Within ωB97M-V/SMD//B3LYP-D4, the first transition state in the aqueous cleavage of the Si-O bond of Si(NH2)(OH)2-OSiH3 (a cluster model of silicon oxynitride) by HO2⁻ (keeping its O-O bond) (3 further explicit waters, etchant at 1 mol/L, associative path; at this point: Si-O forms and H transfer) is found to have a Si-O WBO (bond to leaving group) of 0.60, a charge of the central Si in Knizia's intrinsic atomic orbital scheme of 1.83 e, an IAO charge on the leaving O of -1.04 e and a Si-O WBO (bond being formed) of 0.29.

CH3C(C)CH2 adsorbed on RuAl(110) exposing both Al and Ru atoms was studied in rev-vdW-DF2, where its smallest bond length between C of the adsorbate and Ru of the surface equals 1.88 Å, its smallest bond length between C of the adsorbate and Al of the surface equals 2.53 Å, its largest C-C bond length inside the adsorbate equals 1.51 Å and its length of the longest C-H bond within the adsorbed species equals 1.10 Å.

Within r²SCAN+rVV10, the band of the skeletal bend at Si bonded to three F and Ir (mixed with the Ir-Si stretch of Si bonded to three F and Ir; the higher in wavenumber of 2 such; one mode per cell) at the reacting site before the step F* + SiF3* → SiF4 (earlier: SiF4 dissociates at its bond to F) on bare Ir(111) surface (simulation cell of 1.0 nm²) (remark: not checked against measurements) is found to have an integrated IR absorption intensity per cell, polarised along the surface normal of 57 km/mol.

Interstitial H next to interstitial H in BN (F-43m) (charge +1, spin 1/2, about C3v symmetry) was studied in DD-PBE0 on HSE06 geometries (remark: this charge is never the stable one), where its net spin magnetization summed over all B sites equals 0.25 electrons, its net spin magnetization summed over all H sites equals 0.35 electrons and its net spin magnetization summed over all N sites equals 0.40 electrons.